DFT results

GLLB-SC gives AlMg2NaS3Se (space group Cm) (+2% equibiaxial strain in (010)) (remark: doubtful) a direction-averaged hole mass mh (harmonic mean) of 2.108 m0.